Calculated properties

originally bare rutile-type GeO<sub>2</sub>(110) slab with 3.7 O nm⁻² removed and 2 Cl added in place of each, cell area 1.07 nm² / r²SCAN+rVV10 (remark: from a provisional projection; sensitive to the slab's thickness) / arithmetic mean of the Cl-Ge ICOHP over added Cl atoms bonded to 2 Ge -4.38 eV / ICOBI-derived mean bond order of Cl–Ge bonds formed by added Cl having 2 Ge in the first coordination shell 0.52